Compound  System  Theory  Remark  Minimum energy thermochemically required for the reaction at 0 K [eV]
gas-phase dissociative ionization e⁻ + SbMe2(NHtBu) → SbMe(NHtBu)⁺ + CH3 + 2 e⁻  -  CCSD(T)//ωB97X-D3(BJ)  not checked against measurements  8.75
gas-phase dissociative ionization e⁻ + Co(tBu-dad)2 → Co(tBu-dad) + tBu-dad⁺ + 2 e⁻  tBu-dad: 1,4-di-tert-butyl-1,4-diazabutadiene  ωB97M-V//ωB97X-D3(BJ)  not checked against measurements; spin-contaminated; a ground state's spin is unsure  11.75
gas-phase ion-pair formation e⁻ + Se(NH2)(NHtBu) → Se(NH2)⁻ + NHtBu⁺ (rearranged) + e⁻  -  r2SCAN-D4//ωB97X-D3(BJ)  not checked against measurements  5.74
gas-phase ion-pair formation e⁻ + Mo(CO)5(py) → Mo(CO)4(py)⁻ + CO⁺ + e⁻  py: pyridine  B2GP-PLYP-D3(BJ)//ωB97X-D3(BJ)  not checked against measurements  14.50
gas-phase dissociative electron attachment e⁻ + Hf(CF3)(NMe2)3 → Hf(NMe2)3⁻ + CF3  -  r2SCAN-D4//ωB97X-D3(BJ)  not checked against measurements  3.45
gas-phase dissociative ionization e⁻ + AlF3(PMe3) → AlF2(PMe3)⁺ + F + 2 e⁻  -  CCSD(T)//ωB97X-D3(BJ)  not checked against measurements  12.73
the gas-phase dissociative electron attachment e⁻ + AsCl2(OiPr) → AsCl2 + OiPr⁻  -  r2SCAN-D4//ωB97X-D3(BJ)  not checked against measurements  1.40
gas-phase dissociative ionization e⁻ + ZrCl3(dmae) → ZrCl2(dmae)⁺ + Cl + 2 e⁻  dmae: 2-dimethylaminoethoxo  PBE0-D3(BJ)//ωB97X-D3(BJ)  not checked against measurements  10.54
dissociative ionization of gas-phase MoCl5(NH2) by electron impact to give MoCl4(NH2)⁺ + Cl + 2e⁻  -  CCSD(T)//ωB97X-D3(BJ)  not checked against measurements; some of this molecule's thresholds have a large triples correction  10.12
gas-phase ion-pair formation e⁻ + IrMe(CO)3 → IrMe(CO)2⁻ + CO⁺ + e⁻  -  CCSD(T)//ωB97X-D3(BJ)  not checked against measurements  14.10
gas-phase ion-pair formation e⁻ + ZnH(NMe2) → ZnH⁻ + NMe2⁺ (rearranged) + e⁻  -  ωB97M-V//ωB97X-D3(BJ)  not checked against measurements  7.88
gas-phase ion-pair formation e⁻ + Co(MeCp)H → CoH⁺ + MeCp⁻ + e⁻  -  CCSD(T)//ωB97X-D3(BJ)  not checked against measurements  9.87